Calculated properties

| compound | space group | functional | static dielectric constant ε0 |
|---|---|---|---|
| SrClBr | P4/nmm, #129 | PBEsol | 8.2 |